Computed values

Task: estimate the vdW-DF result for ZrSn<sub>2</sub>S<sub>3</sub>Se<sub>3</sub> (space group P3m1) (on the lattice of ZrPt2S3Se3) (remark: doubtful: the gap is so narrow that the bands may be crossed or inverted).
Answer: calculated lowest direct bandgap 1.010 eV

Q: What does hybrid DFT (HSE06) give for Sr<sub>2</sub>AlTaO<sub>6</sub> (space group C2/m)?
A: The calculated lowest direct bandgap is 5.188 eV.